DFT results

Ta2WRu (P4/mmm), (110) surface, 9.0 Å film by GGA-PBEsol → average nearest-neighbor distance ⟨dNN⟩ 2.660 Å, slab thickness between the outermost nuclei 6.668 Å, minimum interatomic distance 2.573 Å
ScNbInC (10-10) (#186), 14.1 Å film by GGA-PBE → average nearest-neighbor distance ⟨dNN⟩ 2.399 Å, slab thickness between the outermost nuclei 13.26 Å, minimum interatomic distance 2.078 Å
TiPdGe (10-10) (#189), 13.2 Å film by r²SCAN → average nearest-neighbor distance ⟨dNN⟩ 2.547 Å, slab thickness between the outermost nuclei 11.85 Å, minimum interatomic distance 2.442 Å
trigonal tellurium (0001) (#154), 21.8 Å film by GGA-PBEsol → average nearest-neighbor distance ⟨dNN⟩ 2.876 Å, slab thickness between the outermost nuclei 18.99 Å, minimum interatomic distance 2.789 Å
LiVF4 (110) (#88), 5.1 Å film by GGA-PBEsol → average nearest-neighbor distance ⟨dNN⟩ 1.889 Å, slab thickness between the outermost nuclei 5.637 Å, minimum interatomic distance 1.765 Å
SrCaPt2Cd (010) (#44), 5.8 Å film by GGA-PBEsol → average nearest-neighbor distance ⟨dNN⟩ 2.727 Å, slab thickness between the outermost nuclei 4.788 Å, minimum interatomic distance 2.531 Å
WOS (100) (#65), 6.9 Å film by GGA-PBEsol → average nearest-neighbor distance ⟨dNN⟩ 2.054 Å, slab thickness between the outermost nuclei 6.778 Å, minimum interatomic distance 1.890 Å
palladium(II) bromide (#166), 2D sheet, 1 layer by rev-vdW-DF2 → average nearest-neighbor distance ⟨dNN⟩ 2.637 Å, geometric thickness (center to center of the outermost atoms) 2.991 Å, lattice parameter a 3.763 Å
GaBP2 (100) (#115), 5.3 Å film by GGA-PBE → average nearest-neighbor distance ⟨dNN⟩ 2.126 Å, slab thickness between the outermost nuclei 4.348 Å, minimum interatomic distance 1.925 Å
SnGeSe4 (#10), 2D sheet, 1 layer by r2SCAN+D3(BJ) → average nearest-neighbor distance ⟨dNN⟩ 2.597 Å, geometric thickness (center to center of the outermost atoms) 3.104 Å, lattice parameter a 3.707 Å, b 6.434 Å
WMo2 (010) (#69), 4.5 Å film by GGA-PBE → average nearest-neighbor distance ⟨dNN⟩ 2.579 Å, slab thickness between the outermost nuclei 2.051 Å, minimum interatomic distance 2.573 Å
ZrO2 (P42/nmc), (100) surface, 3.6 Å film by GGA-PBE → average nearest-neighbor distance ⟨dNN⟩ 1.994 Å, slab thickness between the outermost nuclei 1.891 Å, minimum interatomic distance 1.994 Å
SnGeSb2Te5 (010) (#8), 12.4 Å film by r²SCAN → average nearest-neighbor distance ⟨dNN⟩ 2.812 Å, slab thickness between the outermost nuclei 9.853 Å, minimum interatomic distance 2.722 Å
gallium antimonide (001) (#205), 11.3 Å film by GGA-PBE → average nearest-neighbor distance ⟨dNN⟩ 2.647 Å, slab thickness between the outermost nuclei 9.845 Å, minimum interatomic distance 2.617 Å
beryllium (11-20) (#194), 6.8 Å film by GGA-PBE → average nearest-neighbor distance ⟨dNN⟩ 2.155 Å, slab thickness between the outermost nuclei 5.476 Å, minimum interatomic distance 2.150 Å
HgZnSe2 (R3m), (11-20) surface, 10.4 Å film by r²SCAN → average nearest-neighbor distance ⟨dNN⟩ 2.479 Å, slab thickness between the outermost nuclei 9.072 Å, minimum interatomic distance 2.397 Å
Hf3ZrN4 (100) (#44), 4.8 Å film by GGA-PBE → average nearest-neighbor distance ⟨dNN⟩ 2.112 Å, slab thickness between the outermost nuclei 3.053 Å, minimum interatomic distance 2.050 Å
tungsten diphosphide (100) (#12), 14.8 Å film by GGA-PBEsol → average nearest-neighbor distance ⟨dNN⟩ 2.399 Å, slab thickness between the outermost nuclei 13.13 Å, minimum interatomic distance 2.204 Å
In5P2As3 (11-20) (#160), 6.4 Å film by GGA-PBEsol → average nearest-neighbor distance ⟨dNN⟩ 2.571 Å, slab thickness between the outermost nuclei 4.838 Å, minimum interatomic distance 2.515 Å
L10 PtZn (110) (#123), 18.3 Å film by GGA-PBE → average nearest-neighbor distance ⟨dNN⟩ 2.677 Å, slab thickness between the outermost nuclei 16.46 Å, minimum interatomic distance 2.623 Å
β-LiPb (110), 9.9 Å film by GGA-PBEsol → average nearest-neighbor distance ⟨dNN⟩ 3.019 Å, slab thickness between the outermost nuclei 7.724 Å, minimum interatomic distance 2.986 Å
MnP-type platinum silicide (010), 7.3 Å film by GGA-PBE → average nearest-neighbor distance ⟨dNN⟩ 2.390 Å, slab thickness between the outermost nuclei 5.398 Å, minimum interatomic distance 2.362 Å
FeCo4 (Immm), (001) surface, 6.3 Å film by GGA-PBE → average nearest-neighbor distance ⟨dNN⟩ 2.404 Å, slab thickness between the outermost nuclei 4.800 Å, minimum interatomic distance 2.400 Å
cesium telluride (010) (#62), 8.6 Å film by GGA-PBEsol → average nearest-neighbor distance ⟨dNN⟩ 3.606 Å, slab thickness between the outermost nuclei 6.955 Å, minimum interatomic distance 3.555 Å
orthorhombic magnesium silicon nitride (010), 9.7 Å film by r²SCAN → average nearest-neighbor distance ⟨dNN⟩ 1.786 Å, slab thickness between the outermost nuclei 8.422 Å, minimum interatomic distance 1.634 Å
MnP-type nickel monosilicide (100) (#62), 5.1 Å film by GGA-PBE → average nearest-neighbor distance ⟨dNN⟩ 2.280 Å, slab thickness between the outermost nuclei 4.174 Å, minimum interatomic distance 2.266 Å
Al2CS (R-3m), (11-20) surface, 8.0 Å film by GGA-PBE → average nearest-neighbor distance ⟨dNN⟩ 2.110 Å, slab thickness between the outermost nuclei 6.778 Å, minimum interatomic distance 1.973 Å
HfZrTa2Se8, 2D sheet by GGA-PBE → average nearest-neighbor distance ⟨dNN⟩ 2.631 Å, geometric thickness (center to center of the outermost atoms) 3.268 Å, lattice parameter a 7.251 Å, b 12.61 Å, average distance from Hf to its 6 nearest neighbors 2.674 Å, average distance from Zr to its 6 nearest neighbors 2.691 Å
SnCSi6 (R3m), (11-20) surface, 11.2 Å film by GGA-PBEsol → average nearest-neighbor distance ⟨dNN⟩ 2.127 Å, slab thickness between the outermost nuclei 9.502 Å, minimum interatomic distance 1.907 Å
C54 titanium disilicide (001) (#70), 10.6 Å film by GGA-PBEsol → average nearest-neighbor distance ⟨dNN⟩ 2.507 Å, slab thickness between the outermost nuclei 8.511 Å, minimum interatomic distance 2.483 Å
Ga4TeSe3, 2D sheet by GGA-PBEsol → average nearest-neighbor distance ⟨dNN⟩ 2.468 Å, geometric thickness (center to center of the outermost atoms) 4.955 Å, lattice parameter a 3.829 Å, b 6.604 Å, average distance from Te to its 3 nearest neighbors 2.623 Å, average distance from Se to its 3 nearest neighbors 2.476 Å
Zn6TeS2Se3 (100) (#5), 17.9 Å film by GGA-PBEsol → average nearest-neighbor distance ⟨dNN⟩ 2.362 Å, slab thickness between the outermost nuclei 16.32 Å, minimum interatomic distance 2.265 Å